Computed values

## monoclinic ZrO₂ (P2₁/c, #14), defect pair of a C dopant on an O site and an Y dopant on a Zr site, charge +3, at a 3-fold site of O, C1 symmetry
r²SCAN results
⟨d(C–O)⟩ over 2 O neighbors of the defect C: 1.311 angstrom
total magnetic moment (spin contribution): 0 μB